Calculated properties

## gaseous TaCl(OEt), name: chloro(ethoxo)tantalum
ωB97M-V//ωB97X-D3(BJ) results
remark: a ground state's spin is unsure; spin-contaminated
Eel(quartet) − Eel(doublet): 0.17 eV

## YTe3 (Cmcm), r2SCAN structure, axes a < c < b
LAK results
remark: without dispersion, so weakly bound layers or chains may lie too far apart
(ρ₀λ)_a, constant mean free path: 14.3 ×10⁻¹⁶ Ω m²
(ρ₀λ)_b, constant mean free path: 3480 ×10⁻¹⁶ Ω m²
product of bulk resistivity and electron mean free path for current along c, with constant mean free path: 14.2 ×10⁻¹⁶ Ω m²
ρ·λ (constant-MFP model, with ρ taken as 3/Tr σ): 21.3 ×10⁻¹⁶ Ω m²